{"formula": "Pb4CGe3", "sg": "Amm2", "xc": "PET-OMat-S (machine-learned potential)", "shear modulus (VRH average) [GPa]": 15.55, "isotropic Young's modulus in the Voigt–Reuss–Hill (VRH) scheme [GPa]": 41.52, "Poisson's ratio (Hill)": 0.335, "vL (polycrystal) [km s⁻¹]": 2.909, "vt (polycrystal) [km s⁻¹]": 1.451, "Debye characteristic temperature from elastic data [K]": 156.4}